Calculated properties

low-density a-InGaZnO<sub>4</sub> (ρ = 4.75 g/cm³), Ga atom (bonded to 4 O; 3.81 Å from the defect) at an O vacancy (charge 0; the missing O was bonded to 1 In and 1 Ga; nearest metals In at 1.6 Å, Ga at 1.6 Å, In at 3.2 Å, Zn at 3.6 Å and Ga at 3.8 Å) by DFT-r2SCAN (remark: such values missed their lab check; a learned potential made the glass) → ⁷¹Ga C_Q 19.9 MHz, EFG tensor asymmetry 0.82